Computed values

[HSE06] baddeleyite-type hafnium(IV) oxide, N interstitial defect (N_i), M_tot = 1 μ_B at q = 0, M_tot = 0 μ_B at q = -1 (remark: such barriers missed their lab check, and real ones can be far lower): classical capture barrier from the configuration-coordinate curves (electron capture at charge 0) = 0.46 eV, Marcus capture barrier (electron capture at charge 0) = 0.33 eV
[DD-r²SCAN] quartz (silicon(IV) oxide) (No. 154), C interstitial defect (C_i), M_tot = 1 μ_B at q = -1, M_tot = 0 μ_B at q = -2 (remark: such barriers missed their lab check, and real ones can be far lower): classical capture barrier from the configuration-coordinate curves (electron capture at charge -1) = 0.02 eV, Marcus capture barrier (electron capture at charge -1) = 0.02 eV
[r²SCAN] gallium mononitride, Ru interstitial defect (Ru_i), M_tot = 0 μ_B at q = +2, M_tot = 1 μ_B at q = +1 (remark: one charge is never the lowest (negative U); such barriers missed their lab check, and real ones can be far lower): classical capture barrier from the configuration-coordinate curves (hole capture at charge +1) = 0.40 eV
[r²SCAN] diamond cubic Si (Fd-3m), N on Si's site, net spin 1 μB at charge 0 and 0 μB at charge -1 (remark: such barriers missed their lab check, and real ones can be far lower): classical capture barrier from the configuration-coordinate curves (electron capture at charge 0) = 0.01 eV, Marcus capture barrier (electron capture at charge 0) = 0.01 eV, Marcus capture barrier (hole capture at charge -1) = 0.41 eV
[DD-r²SCAN] A-type lanthanum sesquioxide, O vacancy (V_O), at the O site with 4 La neighbors (average distance 2.39 Å), spin moment 0 μB in the +2 charge state and 1 μB in the +1 charge state, with the +1 charge state in a metastable structure (remark: from an extrapolated curve; such barriers missed their lab check, and real ones can be far lower): classical capture barrier from the configuration-coordinate curves (electron capture at charge +2) = 0.10 eV
[r²SCAN] β-trisilicon tetranitride, Sb substituting for Si (Sb_Si), spin-polarized, total moment 1 μB at charge state 0 and 0 μB at charge state -1, not the lowest-energy structure but a metastable one at charge state -1 (remark: one charge is never the lowest (negative U); such barriers missed their lab check, and real ones can be far lower): classical capture barrier from the configuration-coordinate curves (electron capture at charge 0) = 0.29 eV, Marcus capture barrier (electron capture at charge 0) = 0.18 eV, classical capture barrier from the configuration-coordinate curves (hole capture at charge -1) = 1.25 eV, Marcus capture barrier (hole capture at charge -1) = 0.81 eV
[HISS] 4H-carborundum (No. 186), W interstitial defect (W_i), M_tot = 0 μ_B at q = +4, M_tot = 1 μ_B at q = +3 (remark: an unsure charge correction; such barriers missed their lab check, and real ones can be far lower): classical capture barrier from the configuration-coordinate curves (hole capture at charge +3) = 0.02 eV, Marcus capture barrier (hole capture at charge +3) = 0.03 eV
[HSE06] beta-gallium sesquioxide (No. 12), Cr substituting for Ga (Cr_Ga), 4-fold O-coordinated Ga site, mean distance 1.84 Å, total magnetic moment 0 μB for q = +3 and 1 μB for q = +2 (remark: the host also self-traps holes; such barriers missed their lab check, and real ones can be far lower): classical capture barrier from the configuration-coordinate curves (hole capture at charge +2) = 0.15 eV, Marcus capture barrier (hole capture at charge +2) = 0.15 eV
[r²SCAN] α-aluminum(III) oxide, H interstitial defect (H_i), M_tot = 0 μ_B at q = +1, M_tot = 1 μ_B at q = 0 (remark: one charge is never the lowest (negative U); one vibration describes it poorly; from an extrapolated curve; such barriers missed their lab check, and real ones can be far lower): classical capture barrier from the configuration-coordinate curves (electron capture at charge +1) = 0.50 eV, Marcus capture barrier (electron capture at charge +1) = 0.25 eV
[DD-r²SCAN] zinc blende SiGe, Mn substituting for Si (Mn_Si), ordered compound, not a random alloy, M_tot(q = 0) = 3 μB, M_tot(q = -1) = 4 μB (remark: may be a broken-symmetry spin state; from an extrapolated curve; such barriers missed their lab check, and real ones can be far lower): classical capture barrier from the configuration-coordinate curves (electron capture at charge 0) = 1.34 eV
[DD-r²SCAN] gallium monoarsenide, As vacancy (V_As), M_tot = 0 μ_B at q = +3, M_tot = 1 μ_B at q = +2 (remark: one charge is never the lowest (negative U); such barriers missed their lab check, and real ones can be far lower): classical capture barrier from the configuration-coordinate curves (hole capture at charge +2) = 0.03 eV, Marcus capture barrier (hole capture at charge +2) = 0.02 eV
[r²SCAN] indium gallium zinc oxide (No. 10), Si-vacancy pair (Si_Ga–V_O), ordered-cation cell, O site, neighbours 2 Ga + 2 Zn, d_avg = 1.99 Å, M = 1 μB (q = +2), M = 0 μB (q = +1), metastable at q = +2 (remark: one charge is never the lowest (negative U); the pair isn't bound at some charges; such barriers missed their lab check, and real ones can be far lower): classical capture barrier from the configuration-coordinate curves (electron capture at charge +2) = 0.00 eV, Marcus capture barrier (electron capture at charge +2) = 0.00 eV, classical capture barrier from the configuration-coordinate curves (hole capture at charge +1) = 0.05 eV, Marcus capture barrier (hole capture at charge +1) = 0.04 eV